TlGa3O4Cl4 (Fmm2) by r2SCAN+D4 (remark: doubtful: the cell and its end members may not have kept one structure) -> ΔE$_{mix}$ vs. Pmmn TlOCl and Pmmn GaOCl 35.69 meV atom⁻¹